Simulation summary

formula, symmetry, method, result
cubic Fr₂TlCrF₆, Fm3̄m, r2SCAN+U, VBM offset between the two spin channels 1.02 eV; opposite-spin conduction band edge above the CBM 0.72 eV
monoclinic Rb₆AuH₂Cl₃, C2/m, r2SCAN+rVV10, V/N 33.7 Å^3/atom